First-principles data

We ran r2SCAN on the neutral point defect V_O (site 1 of 2) in TiSiO4 in P63mc (36 atoms per supercell) and found that its average outward movement of the atoms coordinating the defect site is -0.271 Å and its largest displacement magnitude among host-lattice atoms is 0.344 Å.
When a neutral Pt vacancy (site 2 of 2) in Pt4AgZn5 in P4/mmm (40-atom cell) is calculated with r2SCAN, the average outward movement of the atoms coordinating the defect site is -0.032 Å and the largest displacement magnitude among host-lattice atoms is 0.095 Å.
When the neutral point defect As_In (next to 6 As) in In3As2Sb in P-3m1 (24 atoms per supercell) is calculated with PBEsol, the average outward movement of the atoms coordinating the defect site is -0.103 Å and the largest displacement magnitude among host-lattice atoms is 0.105 Å.
When the neutral point defect Al_Pt in Rh2PtAl in I-4m2 (32 atoms per supercell) is calculated with r2SCAN, the average outward movement of the atoms coordinating the defect site is -0.033 Å and the largest displacement magnitude among host-lattice atoms is 0.240 Å.
When the neutral point defect S_N in Y4CNS2 in P-3m1 (32 atoms per supercell) is calculated with r2SCAN, the average outward movement of the atoms coordinating the defect site is 0.149 Å and the largest displacement magnitude among host-lattice atoms is 0.152 Å.
When the neutral point defect Al_Si in Mg3Al2Si3O12 in Ia-3d (80 atoms per supercell) is calculated with r2SCAN, the average outward movement of the atoms coordinating the defect site is 0.115 Å and the largest displacement magnitude among host-lattice atoms is 0.141 Å.
When the neutral point defect V_P in Ga4PAsSb2 in R3m (32 atoms per supercell) is calculated with r2SCAN, the average outward movement of the atoms coordinating the defect site is -0.589 Å and the largest displacement magnitude among host-lattice atoms is 2.294 Å.
We ran r2SCAN on the neutral point defect V_Si in MgY2SiO6 in R-3 (40 atoms per supercell) and found that its average outward movement of the atoms coordinating the defect site is 0.134 Å and its largest displacement magnitude among host-lattice atoms is 0.460 Å.
We ran r2SCAN on the neutral point defect V_Ru in TiTaRuAl5 in P4/mmm (32 atoms per supercell) and found that its average outward movement of the atoms coordinating the defect site is 0.034 Å and its largest displacement magnitude among host-lattice atoms is 0.061 Å.
When the neutral point defect V_Pd (site 1 of 4) in ScCr2Pd9 in P4/mmm (48 atoms per supercell) is calculated with r2SCAN (remark: not the ground state), the average outward movement of the atoms coordinating the defect site is -0.045 Å and the largest displacement magnitude among host-lattice atoms is 0.067 Å.
When the neutral point defect V_Rh in IrRhIn2 in P4/mmm (32 atoms per supercell) is calculated with r2SCAN, the average outward movement of the atoms coordinating the defect site is -0.027 Å and the largest displacement magnitude among host-lattice atoms is 0.059 Å.
We ran r2SCAN on the neutral point defect V_Sb (site 2 of 3) in Ga7As2Sb5 in I-4m2 (28 atoms per supercell) and found that its average outward movement of the atoms coordinating the defect site is -0.271 Å and its largest displacement magnitude among host-lattice atoms is 0.277 Å.